Calculated properties

1. α-cristobalite SiO2(101) with 4.9 single silanols per nm², band of the skeletal bend at CH bonded to two C and Hf (mixed with the bend of CH bonded to two C and Hf; skeletal bend at Hf bonded to five C, N and two O; the higher in wavenumber of 2 such; 2 modes per cell) at the reacting site before the step O-Hf(C5H5)(NMe2)(OH)* + H2O → O-Hf(C5H5)(OH)2* + HNMe2 (earlier: HfCp(NMe2)3 binds at O-H and loses NMe2 as HNMe2, then H2O replaces the grafted group's NMe2 with OH, releasing HNMe2), 1.6 nm² cell: r2SCAN+rVV10 relative weight of the specified vibration in the band 51 %
2. cyclo[CH₂CH₂CHCHCH₂CHCHCH]* + * → cyclo[CH₂CHCHCH₂CHCHCHCH]* + H* over Rh(100): optB88-vdW//rev-vdW-DF2 (remark: not checked against measurements) reaction energy with each species adsorbed separately -0.52 eV
3. amorphous In-Ga-Zn-O (In:Ga:Zn = 1:4:1), O atom (of a hydroxyl; neighbours Ga at 1.91 Å (which has 5 O), In at 2.22 Å (5 O), Ga at 2.30 Å (5 O); H at 1.022 Å; 1.02 Å from the defect) at interstitial H (charge +1; as a hydroxyl; nearest metals Ga at 2.3 Å, In at 2.5 Å, In at 2.5 Å, Ga at 2.6 Å and Ga at 2.8 Å), 1 eV broadening, energy scale calibrated to ZnO's measured peak: r2SCAN with half a core hole (remark: such values missed their lab check; a learned potential made the glass) onset energy of the oxygen K-edge NEXAFS spectrum at the 0.25 Mb level 533.69 eV, center of mass of the O K-edge XAS spectrum between 528 and 548 eV 540.25 eV, oxygen K-edge absorption peak energy (1st of 2 peaks) 535.2 eV, O K-edge NEXAFS peak energy (2nd peak out of 2) 541.0 eV
4. w-Zn₀.₆₇Mg₀.₃₃O with 4.17% Ge and 4.17% compensating vacancies on the cation sublattice, stress-free, one quasi-random Zn28Mg16Ge2O48 cell: r2SCAN+rVV10 Q_Bader(Zn), mean 1.28 e, Q_Bader(Mg), mean 1.74 e, Q_Bader(Ge), mean 2.43 e, Q_Bader(O), mean -1.43 e
5. Al(C₂H₅)Cl₂ adsorbed on the Al-terminated Ni₂Al₃(101̄1) surface: optB88-vdW//rev-vdW-DF2 (remark: the same calculation in rev-vdW-DF2 missed its lab check) E_ads (negative if bound) -2.51 eV, ΔE_form (ref. Al(s), CH₄(g), HCl(g), H₂(g)) -3.51 eV
6. near-interface O interstitial in the m-ZrO₂(001)/a-SiO₂ stack, 3.6 Å into the monoclinic ZrO2 from interface 1, bonded to 1 O + 3 Zr at charge +2, bonded to 3 Zr at charge -2, Fermi level at the VBM of monoclinic ZrO2, against O2 molecules: r2SCAN (remark: one site in one model; includes a wider rearrangement of the stack; the defect moves or rebonds away from this site; its depth differs with its charge; not checked against measurements) formation energy for a defect charge of -2 3.25 eV
7. silicon nitride wet-etch step in which aqueous HF with H₃PO₄ breaks the Si-N bond of the model cluster Si(NHSiH₃)₂F-NHSiH₃, 3 further explicit waters, etchant at 1 mol/L, its parts already together, associative path: LC-ωPBE-D3(BJ)/SMD//B3LYP-D4 (remark: this method missed its lab check; another of the molecules may react from a side branch more easily; rough, as its top isn't a saddle; ωB97M-V's Si-N barriers are far below those from measured etch rates) overall free-energy barrier ΔG‡ (25 °C, largest climb from the reactants or any earlier minimum) 44.1 kJ/mol, per-bond log10 TST rate (rate in s⁻¹) for 1 M preassociated etchant at T = 25 °C 5.1
8. aqueous Si(OH)₃-OSi(OH)₂F + HF₂⁻ reaction (Si–O cleavage, SiO₂ cluster model), 3 further explicit waters, etchant at 1 mol/L, an alternative to the lowest path found, associative path: PBE0-D3(BJ)/SMD//B3LYP-D4 (remark: this method missed its lab check) overall free-energy barrier ΔG‡ (25 °C, largest climb from the reactants or any earlier minimum) 57.1 kJ/mol
9. amorphous SnO2, reaction Sn-O + HCl → Sn-Cl + H-O of one molecule with one Sn-O bond, at one 1.97 Å bond picked for a low product, with the attacked Sn bonded to 5 O, and the leaving O to 2 Sn at an angle of 142° to the bond, in the product: r2SCAN+rVV10 (remark: a learned potential made the glass; other bonds change too; the molecule falls apart with no barrier; the attacked bond doesn't fully break) distance of the departing oxygen atom from the attacked tin atom 2.13 Å, distance between the attacked Sn and the Cl of the molecule 2.46 Å, r(Cl_mol···H_transferred) 3.22 Å, distance d(O–H) between the leaving and transferred atoms 1.02 Å
10. Sr-Nb co-doped m-ZrO₂ (P21/c), 3.12 cat% Sr and 6.25 cat% Nb, stress-free, one quasi-random Zr29Nb2SrO64 cell: LDA (remark: not checked against measurements) E − E_Pca2_1 -33.9 meV per formula unit
11. antiparallel bilayer of GaSe-type AlSe on GaSe sliding from AbbA BaaB to AbbA CbbC stacking, sites lettered from the bottom, anions in capitals, strained to a common lattice: r2SCAN+rVV10 (remark: not checked against measurements) a-axis lattice constant 3.746 Å, biaxial strain ε applied to the GaSe layer -0.13 %, biaxial strain of the GaSe-type AlSe layer 0.13 %, change in the electrostatic potential discontinuity, top-side minus bottom-side vacuum 16.9 mV, switchable 2D polarization (half the absolute change in out-of-plane dipole moment per unit area) 0.075 pC/m, interlayer binding energy (in AbbA BaaB stacking) 14.45 meV/Å²
12. aqueous conversion of [Cr(C2H8NO)(OH)(H2O)4]³⁺ (octahedral, quartet, ligand bound by 1 alcohol OH, protonated at amine N and coordinated alcohol O) to [Cr(C2H7NO)(H2O)4]³⁺ (octahedral, quartet, ligand bound by 1 alcohol OH and 1 amine N, protonated at coordinated alcohol O), balanced by liquid water; ligand, in any protonation state: ethanolamine: r2SCAN-D4/SMD//B3LYP-D4 with no outer waters (remark: not checked against measurements) standard Gibbs free energy change at 25 °C 7.1 kJ/mol
13. an extra Y atom in hydrogenated amorphous silicon carbide (SiC:H) with 42% H, charge +1, Fermi level at mid-gap, mean over cells' lowest sites: r2SCAN (remark: not checked against measurements; the glass is a bond-switching model) solution energy relative to bulk Y 0.44 eV, solution energy relative to a free Y atom -3.67 eV
14. otherwise H-covered Si(110), band of the bend of SiH bonded to three Si (4 modes per cell) beside the reacting site before the step SiH3Cl(g) → SiH3* + Cl* (at two bonded surface atoms (bare Si and bare Si)), 1.3 nm² cell: r2SCAN+rVV10 (remark: not checked against measurements) out-of-plane IR intensity per cell 2.3 km/mol
15. In-Ga-O in the amorphous phase (In:Ga at. ratio 1:1), O atom (bonded to 1 In and 2 Ga; 2.94 Å from the defect) at an O vacancy holding one H (charge +1; as H on metal; the missing O was bonded to 1 In and 2 Ga; nearest metals Ga at 1.6 Å, In at 2.1 Å, Ga at 2.1 Å, In at 3.5 Å and Ga at 3.7 Å): HSE06 on r2SCAN geometries (remark: such values missed their lab check; a learned potential made the glass) NQCC C_Q for ¹⁷O 4.53 MHz
16. thermal ALD of Ni on Ni(111) from Ni(Me-amd)2, then O₃, doses: 10 Pa for 2 s then 100 Pa for 10 s, with 5 s purges, Me-amd: N,N'-dimethylacetamidinate: a mean-field microkinetic model on rev-vdW-DF2 (worse than guessing on published processes) (remark: this model missed its lab check; the growth of metal is probably false, as such processes give oxides; may miss an oxide, with no Hubbard U; the model has no sink for the precursor's carbon, so any that stays limits growth; saturation is unsure, as dense layers rebuild the surface; self-limited growth) net Ni GPC at 200 °C 2.2 atoms/nm², net Ni GPC at 300 °C 2.4 atoms/nm², net Ni GPC at 400 °C 4.2 atoms/nm²
17. cluster of 4 Au atoms on bare CoSi₂(111) ending in Si-Co-Si, unreacted with the surface: RPBE (remark: the same calculation in r2SCAN+rVV10 missed its lab check) energy of the heaped or upright form relative to the flat-lying form -0.04 eV
18. clean MgO(100) surface, O atom (bonded to C; O-C 1.15 Å) of intact adsorbed Mo(CO)6, coverage 0.71 per nm²: PBEsol ΔSCF on r2SCAN+rVV10 geometries (remark: its lab check passed, but had no case like this; a bond of the surface opens) BE(O 1s) relative to E_vac of the surface prior to adsorption (single-line experimental calibration) 537.34 eV, oxygen 1s core-electron binding energy shift (ΔCEBE) from the same level in the substrate 3.30 eV
19. hydrolysis of the Hf–O bond in the HfO₂ cluster model Hf(OH)₃-OHf(OH)₃ by H2O in aqueous solution, 1 further explicit water, in pure water, hydrolysis: PBE0-D3(BJ)/SMD//B3LYP-D4 (remark: this method missed its lab check; the change with temperature is unreliable; the metal has fewer neighbors than in many solids, so may react far more easily than its film; the metal may hold too few waters; ωB97M-V's barriers on metals are below measured ones; forms with a further bridge, which can be much lower, were left out) log₁₀(k_TST/s⁻¹) per bond (pure H₂O, 80 °C) 7.3, log₁₀(k_TST/s⁻¹) per bond (pure H₂O, 160 °C) 8.4
20. amorphous In-Ga-Zn oxide (In:Ga:Zn = 1:3:6), Ga atom (bonded to 4 O at 1.83 to 1.92 Å), defect-free, quenched sample 8: r2SCAN (remark: such values missed their lab check; a learned potential made the glass) nuclear quadrupole coupling constant C_Q of ⁷¹Ga 15.7 MHz, quadrupolar asymmetry 0.55
21. aqueous Si(OSiH₃)F₂-OSiH₃ + F⁻ reaction (Si–O cleavage, SiO₂ cluster model), 4 further explicit waters, etchant at 1 mol/L, associative path: LC-ωPBE-D3(BJ)/SMD//B3LYP-D4 (remark: this method missed its lab check) Gibbs free energy change for forming the third intermediate (adduct) from the isolated reactants at 25 °C 30.2 kJ/mol, Gibbs free energy of the product complex relative to the separated reactants at 25 °C 3.9 kJ/mol
22. reaction MoO2(acac)2* → MoO(acac)2* + O* on Mo(110) precovered with 1.1 acac per nm², 1.75 nm² cell, acac: acetylacetonate: optB88-vdW//rev-vdW-DF2 (remark: the same calculation in rev-vdW-DF2 missed its lab check on clean surfaces' barriers; the program warned about an electronic state; the saddle has no imaginary mode on a rigid slab; the search may have missed a lower arrangement of the layer) activation barrier relative to the adsorbed reactant 0.40 eV
23. amorphous In-Ga-Zn-O (In:Ga:Zn = 5:1:6), O atom (of those within 4 Å) whose 1s level changes most at an O vacancy holding one H (charge +1): r2SCAN (remark: such values missed their lab check; a learned potential made the glass; some sites include a lasting rearrangement of the glass) average magnitude of C_Q = e²qQ/h for ¹⁷O across 21 sites 3.35 MHz, smallest absolute ¹⁷O quadrupole coupling constant C_Q among 21 sites 1.57 MHz, ¹⁷O NMR quadrupolar coupling magnitude abs(C_Q), highest of 21 sites 6.44 MHz, standard deviation (1σ) of the magnitude of the ¹⁷O quadrupolar coupling constant C_Q over 21 sites 1.35 MHz, ¹⁷O C_Q magnitude (mean of the 3 sites with 2 In and 1 Ga neighbors) 4.47 MHz, ¹⁷O C_Q magnitude (mean of the 3 sites with 2 In and 1 Zn neighbors) 4.98 MHz
24. the aqueous cleavage of the Ti-O bond of TiF3-OSi(OH)3 (a cluster model of a silicate of Ti) by water, 3 further explicit waters, in pure water, hydrolysis: PBE0-D3(BJ)/SMD//B3LYP-D4 (remark: this method missed its lab check; the change with temperature is unreliable; rough, as its top isn't a saddle; the metal has fewer neighbors than in many solids, so may react far more easily than its film; the metal may hold too few waters; ωB97M-V's barriers on metals are below measured ones; forms with a further bridge, which can be much lower, were left out) log₁₀(k_TST/s⁻¹) per bond (pure H₂O, 80 °C) 7.6, log₁₀(k_TST/s⁻¹) per bond (pure H₂O, 160 °C) 8.7
25. a-InGaZnO₄ obtained at a quenching rate of 3 K ps⁻¹, O atom (bonded to 1 In and 2 Ga; to 2 In and 2 Ga without the defect; 2.72 Å from the defect) at an O vacancy holding one H (charge -1; as H on metal; the missing O was bonded to 1 In, 1 Ga and 2 Zn; nearest metals Zn at 1.3 Å, Ga at 1.9 Å, Zn at 1.9 Å, In at 2.6 Å and Ga at 3.2 Å): r2SCAN (remark: not checked against measurements; a learned potential made the glass; it may ionize in a larger cell; metals trap two of the electrons, and in HSE06 such forms are almost never as stable as charge +1; without the cell's charged background, about 0.2 eV higher per unit of positive charge; with the core hole its sign may differ) initial-state O 1s core-level shift (CLS) from the mean O binding energy in the defect-free film 0.34 eV, change in the atom's initial-state O 1s binding energy on introducing the defect 0.02 eV
26. 4-layer GaS slab in the AbbA/CaaC/AbbA/BccB stacking order, sites lettered from the bottom, anions in capitals: optB86b-vdW (remark: not checked against measurements; this method probably binds layers somewhat too strongly) interlayer binding energy per van der Waals gap 19.26 meV/Å^2
27. tellurium-doped GaAlAs₂ (P-4m2) with [Te_As] = 1.4×10²¹ cm⁻³ (6.25% of that sublattice), ordered alloy, periodic array of neutral dopants, at the undoped r2SCAN lattice, no spin-orbit coupling: LAK on r2SCAN geometries (remark: the same calculation in HSE06 missed its lab check; the sampled k-points may miss some valleys) Fermi level position with respect to the valence band edge (EF − Ev) 2.315 eV, increase in the optical gap ΔEg,opt 0.381 eV, electron Drude effective mass 0.390 m0, bare plasma energy 2.20 eV
28. vacant In site close to the coherent, pseudomorphic In₀.₅Ga₀.₅As/InP(001) interface, 2.2 Å into the In0.5Ga0.5As from interface 1, at a site bonded to 4 As: HSE06 (remark: one site in one model; one charge is only metastable; the defect moves or rebonds away from this site; not converged with the cell's size; a broken-symmetry spin state; this method missed its lab check; includes rebonding) position of the vertical 0 → -1 level above the top of the valence band of In₀.₅Ga₀.₅As 1.06 eV, relaxation energy after the vertical transition from charge 0 to -1 0.47 eV, 1D configuration coordinate offset ΔQ, charge states 0/-1 20.2 amu^½ Å
29. elementary step *CH₃I → *CH₃ + *I on the Ni/Si-terminated (010) facet of NiSi in the cell setting with b < a < c: r2SCAN+rVV10//rev-vdW-DF2 (remark: not checked against measurements) reaction energy with each species adsorbed separately -2.09 eV
30. rhombohedral YOF (R3̄m), Auᵢ center: G0W0@r2SCAN + r2SCAN relaxation energies (remark: a lower state may be missing; the guest may have taken a host atom's site; spin-orbit coupling matters here, and is left out; less sure for a partly filled d or f shell; the host's gap may be too narrow; not converged with the cell's size; not checked against measurements) (+1/-1) defect level above the top of the valence band 4.61 eV
31. hexagonal BN, nearest-neighbor C_N–C_N pair, at the measured lattice, charge +1, spin 1/2, about C2v symmetry, nucleus: B with 3 N at 1.44 Å, 3.9 Å from the atom with the most spin: PBEsol on HSE06 geometries ¹¹B isotropic HFCC -3.61 MHz, ¹¹B anisotropic hyperfine constant b (A∥ = a + 2b) 0.70 MHz, ¹¹B quadrupolar coupling constant CQ 3.51 MHz, local spin population from Voronoi analysis 0.000 electrons
32. symmetric Σ5 [001] tilt grain boundary on the (210) plane of CsCl-type NiAl containing Co in place of Al, 2.73 solute atoms per nm²: LDA + Landauer transport (remark: the same calculation in r2SCAN missed its lab check on pure metals' clean boundaries; what a magnetic solute adds depends strongly on the functional; the functionals differ on the solute's moment; may not be converged) excess specific resistance relative to the clean boundary 0.214 fΩ m², specific resistance 0.988 fΩ m², average electron reflection coefficient 50.3 %, area-normalised Landauer conductance, G/A 0.5091 ×10¹⁵ S/m²